Computed values

We ran ωB97M-V//ωB97X-D3(BJ) on the gas-phase reaction Mo(cyclo[CH2CHCHCHCHCHCH])(CO)2 + B(OH)(OSiH3)2 → MoH(cyclo[CH2CHCHCHCHCHCH])(OB(OSiH3)2)(CO)2 (second reactant: a molecular model of boron's hydroxyl; surface modeled: silica) and found that its Eckart tunneling factor at the highest transition state (100 °C) is 1.2, its Eckart tunneling factor at the highest transition state (200 °C) is 1.1, its Eckart tunneling factor at the highest transition state (300 °C) is 1 and its Eckart tunneling factor at the highest transition state (400 °C) is 1.
When the gas-phase oxidative addition PtCl2(CO) + Si2H6 → Pt(SiH3)2Cl2(CO) is calculated with ωB97M-V//ωB97X-D3(BJ), the Eckart tunneling factor at the highest transition state (100 °C) is 1, the Eckart tunneling factor at the highest transition state (200 °C) is 1, the Eckart tunneling factor at the highest transition state (300 °C) is 1 and the Eckart tunneling factor at the highest transition state (400 °C) is 1.